Computed values

Calculations on trigonal GeSb4S7 in P-3m1, no. 164 (gap: HSE06, wavelength: 193, period: 100, width: 30, height: 150) with r²SCAN+rVV10 with the gap of HSE06, with independent particles yield a n (film, λ = 193 nm) of 1.09 and an imaginary refractive index k of the film at 193 nm of 1.76.